Formula, Symmetry, Functional, Result
Mg3Hg4Se2Te5, #160, r2SCAN, crystallographic density Dx 6.044 g/cm³; average nearest-neighbour interatomic distance 2.738 angstrom; a 4.536 angstrom; unit-cell parameter c 77.31 angstrom; mean bond length between the Mg site and its 4 nearest neighbours 2.744 angstrom
CoAl2Ru2, #160, PBEsol, crystallographic density Dx 7.873 g/cm³; average nearest-neighbour interatomic distance 2.526 angstrom; a 2.711 angstrom; unit-cell parameter c 31.31 angstrom; mean bond length between the Al site and its 12 nearest neighbours 2.695 angstrom
Al2MgGeO6, #146, HSE06, crystallographic density Dx 4.555 g/cm³; average nearest-neighbour interatomic distance 1.871 angstrom; a 4.858 angstrom; unit-cell parameter c 13.21 angstrom; mean bond length between the Ge site and its 6 nearest neighbours 1.899 angstrom
scandium dioxide, #225, r2SCAN, crystallographic density Dx 3.956 g/cm³; average nearest-neighbour interatomic distance 2.189 angstrom; a 5.055 angstrom; minimum pair distance r_min around Sc sites 2.189 angstrom